Simulation summary

Ni<sub>21</sub>Cd<sub>5</sub>In<sub>9</sub>Sb<sub>7</sub> in P3, no. 143 / DFT-r2SCAN / net magnetic moment 0.00 μB/atom
Li<sub>11</sub>Ti<sub>24</sub>N<sub>36</sub> in Cmmm, no. 65 / DFT-r2SCAN / net magnetic moment 0.00 μB/atom
Hf<sub>2</sub>VSi<sub>2</sub> in P4/mbm, no. 127 / DFT-r2SCAN / net magnetic moment 0.00 μB/atom
ZrNiGe in P-62m, no. 189 / DFT-r2SCAN / net magnetic moment 0.00 μB/atom
LiBa<sub>4</sub>Ta<sub>3</sub>N<sub>8</sub> in P2<sub>1</sub>/c, no. 14 / DFT-r2SCAN / net magnetic moment 0.00 μB/atom
AcRhAsO in P4/nmm / DFT-r2SCAN (remark: the magnetic order is undecided) / net magnetic moment 0.10 μB/atom
SiB<sub>31</sub>P<sub>32</sub> in P-43m, no. 215 / r²SCAN+rVV10 / net magnetic moment 0.00 μB/atom
ordered Hf<sub>1.5</sub>Ti<sub>0.5</sub>Po in P4mm, no. 99 / r²SCAN+D4 / net magnetic moment 0.00 μB/atom
SiTe<sub>2</sub> in P2<sub>1</sub>/c, no. 14 / r²SCAN+rVV10 / net magnetic moment 0.00 μB/atom
Ag8CuMg15Ga7SnS32 in P1 / HSEsol / net magnetic moment 0.00 μB/atom
RhGaAl in F-43m, no. 216 / DFT-r2SCAN / net magnetic moment 0.00 μB/atom
gamma-MnO2 in C2/m / r²SCAN+U / net magnetic moment 0.33 μB/atom